Simulation summary

bare Cu(111) versus amorphous SiO2 with 4.1 OH per nm², initial uptake of dichlorobis(cyclopentadienyl)hafnium after the inhibitor aniline (100 Pa; a full layer wherever it stays), precursor at 10 Pa
functional: transition-state theory on r²SCAN+rVV10 (no better than guessing on published processes)
remark: this method missed its lab check on sticking probabilities; first steps on ideal surfaces, not a film's selectivity; one patch of a glass that a learned potential made; the limits are for a further step that takes 1 s or no time; the reference surface relaxed to a lower form; the slab has a lower form; this approach missed its lab check on selectivity; uptake on Cu(111) may be too low; uptake on SiO2 may be too low
lower limit of log_10[R_uptake(Cu(111))/R_uptake(SiO2)] at 350 °C: -1.7
upper limit of the log10 uptake-rate ratio Cu(111)/SiO2 at 350 °C: 3.4